DFT results

PBEsol on HSE06 geometries gives chromium at the tin position in rutile tin dioxide (Q = +2, S = 1, pseudo-C2v symmetry) a sum of Cr atomic spin populations of 1.01 electrons, a sum of O atomic spin populations of 0.96 electrons and a sum of Sn atomic spin populations of 0.02 electrons.

DD-PBE0 on HSE06 geometries gives Ga on Si's site next to interstitial Cr in diamond cubic Si (Fd-3m) (charge +1, spin 2, about Cs symmetry) a sum of Cr atomic spin populations of 3.42 electrons, a sum of Ga atomic spin populations of -0.01 electrons and a sum of Si atomic spin populations of 0.58 electrons.

r²SCAN on HSE06 geometries predicts that chromium at the zirconium position in m-zirconium dioxide (q = +1, S = 1/2, approximately C1 symmetry) has a sum of Cr atomic spin populations of 1.13 electrons, a sum of O atomic spin populations of -0.15 electrons and a sum of Zr atomic spin populations of 0.02 electrons.